At the G0W0@ωB97X-D3(BJ)//ωB97X-D3(BJ) level, gaseous Ga(OiPr)2 (name: diisopropoxogallium) (remark: not checked against measurements) shows a binding energy of occupied level 19 (counted from the highest, with levels of like energy grouped) of 24.2 eV, a binding energy of occupied level 20 (counted from the highest, with levels of like energy grouped) of 24.4 eV, a binding energy of occupied level 21 (counted from the highest, with levels of like energy grouped) of 26.0 eV, a binding energy of occupied level 22 (counted from the highest, with levels of like energy grouped) of 26.1 eV and a binding energy of occupied level 23 (counted from the highest, with levels of like energy grouped) of 30.1 eV.
At the G0W0@ωB97X-D3(BJ)//ωB97X-D3(BJ) level, gaseous NbPhF4 (name: tetrafluoro(phenyl)niobium) (remark: not checked against measurements) shows a binding energy of occupied level 19 (counted from the highest, with levels of like energy grouped) of 17.7 eV, a binding energy of occupied level 20 (counted from the highest, with levels of like energy grouped) of 20.0 eV, a binding energy of occupied level 21 (counted from the highest, with levels of like energy grouped) of 24.0 eV, a binding energy of occupied level 22 (counted from the highest, with levels of like energy grouped) of 26.8 eV, a binding energy of occupied level 23 (counted from the highest, with levels of like energy grouped) of 35.4 eV and a binding energy of occupied level 24 (counted from the highest, with levels of like energy grouped) of 36.4 eV.
At the G0W0@ωB97X-D3(BJ)//ωB97X-D3(BJ) level, gaseous Ta(NtBu)(NH2)2 (name: diamido(tert-butylimido)tantalum) (remark: not checked against measurements) shows a binding energy of occupied level 19 (counted from the highest, with levels of like energy grouped) of 26.1 eV.
At the G0W0@ωB97X-D3(BJ)//ωB97X-D3(BJ) level, gaseous SiEt(NMe2)2 (name: bis(dimethylamido)(ethyl)silicon) (remark: not checked against measurements) shows a binding energy of occupied level 19 (counted from the highest, with levels of like energy grouped) of 17.0 eV, a binding energy of occupied level 20 (counted from the highest, with levels of like energy grouped) of 20.1 eV, a binding energy of occupied level 21 (counted from the highest, with levels of like energy grouped) of 20.8 eV, a binding energy of occupied level 22 (counted from the highest, with levels of like energy grouped) of 22.8 eV, a binding energy of occupied level 23 (counted from the highest, with levels of like energy grouped) of 23.9 eV and a binding energy of occupied level 24 (counted from the highest, with levels of like energy grouped) of 27.4 eV.
At the G0W0@ωB97X-D3(BJ)//ωB97X-D3(BJ) level, gaseous Ir(chd) (name: (1,3-cyclohexadiene)iridium) (remark: not checked against measurements) shows a binding energy of occupied level 19 (counted from the highest, with levels of like energy grouped) of 19.9 eV, a binding energy of occupied level 20 (counted from the highest, with levels of like energy grouped) of 23.4 eV, a binding energy of occupied level 21 (counted from the highest, with levels of like energy grouped) of 24.0 eV and a binding energy of occupied level 22 (counted from the highest, with levels of like energy grouped) of 26.5 eV.
At the G0W0@ωB97X-D3(BJ)//ωB97X-D3(BJ) level, gaseous CoClBr2 (name: dibromochlorocobalt) (remark: not checked against measurements) shows a binding energy of occupied level 19 (counted from the highest, with levels of like energy grouped) of 15.4 eV, a binding energy of occupied level 20 (counted from the highest, with levels of like energy grouped) of 16.0 eV, a binding energy of occupied level 21 (counted from the highest, with levels of like energy grouped) of 16.3 eV, a binding energy of occupied level 22 (counted from the highest, with levels of like energy grouped) of 24.1 eV, a binding energy of occupied level 23 (counted from the highest, with levels of like energy grouped) of 24.6 eV and a binding energy of occupied level 24 (counted from the highest, with levels of like energy grouped) of 25.2 eV.
According to G0W0@ωB97X-D3(BJ)//ωB97X-D3(BJ), gaseous RhMeCl2 (name: dichloro(methyl)rhodium) (remark: not checked against measurements; a ground state's spin is unsure) has a binding energy of occupied level 19 (counted from the highest, with levels of like energy grouped) of 15.7 eV, a binding energy of occupied level 20 (counted from the highest, with levels of like energy grouped) of 23.2 eV, a binding energy of occupied level 21 (counted from the highest, with levels of like energy grouped) of 24.5 eV and a binding energy of occupied level 22 (counted from the highest, with levels of like energy grouped) of 24.9 eV.
At the G0W0@ωB97X-D3(BJ)//ωB97X-D3(BJ) level, gaseous MnCp(CO)(NH3) (name: ammine(carbonyl)(cyclopentadienyl)manganese) (remark: not checked against measurements; a ground state's spin is unsure) shows a binding energy of occupied level 19 (counted from the highest, with levels of like energy grouped) of 17.2 eV, a binding energy of occupied level 20 (counted from the highest, with levels of like energy grouped) of 17.7 eV, a binding energy of occupied level 21 (counted from the highest, with levels of like energy grouped) of 18.0 eV, a binding energy of occupied level 22 (counted from the highest, with levels of like energy grouped) of 22.1 eV, a binding energy of occupied level 23 (counted from the highest, with levels of like energy grouped) of 26.5 eV and a binding energy of occupied level 24 (counted from the highest, with levels of like energy grouped) of 29.2 eV.